Simulation summary

GaCrTeO6 (P42nm) was studied in r²SCAN+U, where its average net Bader charge per Ga atom equals 2.07 e, its average net Bader charge per Cr atom equals 1.94 e, its average net Bader charge per Te atom equals 3.47 e and its average net Bader charge per O atom equals -1.25 e.

Fe6ZnP4 (Amm2) was studied in r²SCAN with spin–orbit coupling, where its spin magnetization equals 0.53 T.